Au2Pd7 (P-31m), neutral vacant Au site, 27-atom cell, Au-rich by HSE (remark: doubtful: it includes the strain energy of another functional's geometry) => formation energy 1.44 eV
Ga2In2Se3Te (Cm), neutral Se-on-Te antisite defect, 48-atom cell, from the pure elements by rev-vdW-DF2 (remark: doubtful: it includes the strain energy of another functional's geometry) => formation energy -0.51 eV
CdMg4O8Zn3 (P1), neutral vacant Zn site (site 2 of 3), 32-atom cell, from the pure elements by GGA-PBEsol => formation energy 5.70 eV
Sc2Ir3Sn2 (R3m), neutral Sc-on-Sn antisite (7-fold site), 28-atom cell, from the pure elements by SevenNet-0 (machine-learned potential) => formation energy -1.10 eV
Al2C3Ti4W (R3m), neutral vacant Ti site (site 4 of 4), 40-atom cell, from the pure elements by r²SCAN+SOC (remark: doubtful: it includes the strain energy of another functional's geometry) => formation energy 5.39 eV
BV (Pnma), neutral N interstitial defect, 32-atom cell, V-rich by GGA-PBEsol => formation energy 1.91 eV
Hf4MgS8 (C2/m), neutral vacant Hf site (site 1 of 2), 26-atom cell, from the pure elements by r²SCAN+SOC (remark: doubtful: it includes the strain energy of another functional's geometry) => formation energy 3.21 eV
SrPb2F6 (Immm), neutral F vacancy (10-fold site), 36-atom cell, from the pure elements by SevenNet-l3i5 (machine-learned potential) => formation energy 4.59 eV
WMnFeAl (F-43m), neutral Mn-on-W antisite, 32-atom cell, from the pure elements by BEEF-vdW (remark: doubtful: it includes the strain energy of another functional's geometry) => formation energy 0.60 eV
Ge3Sn (R3m), neutral vacant Sn site (site 2 of 2), 32-atom cell, Ge-rich by HSE (remark: doubtful: it includes the strain energy of another functional's geometry) => formation energy 2.98 eV
AgF6PtRb (P312), neutral O interstitial defect, 27-atom cell, from the pure elements by GGA-PBEsol => formation energy 1.45 eV
ZrSn3S7Se (Pm), neutral S vacancy (site 6 of 7), 36-atom cell, from the pure elements by BEEF-vdW (remark: doubtful: it includes the strain energy of another functional's geometry) => formation energy 1.37 eV